Simulation summary

crystal & symmetry & measured & theory & formation energy per atom [eV per atom] \\
\hline
gallium trifluoride (GaF$_3$) & R$\bar{3}$c & formation enthalpy = -1163 kJ/mol (hexagonal) & MS2 & -2.6 \\
nickel orthoborate (Ni$_3$(BO$_3$)$_2$) & Pnnm & - & B3LYP & -2.0 \\